1. Ga₂Sr₃As₄ in C2/c, #15: r2SCAN meta-GGA heat of formation -1.1 eV per atom
2. InPdLu in P6̄2m, #189: r2SCAN, for the best-conducting or the mean polarisation lowest plasmon excitation energy (polarization-averaged or polarized along the best-conducting direction) 6.82 eV
3. Hg₇Ag₂P₈Br₆ in C2/m, #12: r2SCAN meta-GGA density 6.82 g/cm³, E_hull (compound itself excluded from the hull) -11 meV atom⁻¹, cohesive energy per atom 2.24 eV per atom
4. BaLi₂Br₄ in I4̄2m, #121: r2SCAN+rVV10 calculated band-gap energy 4.5 eV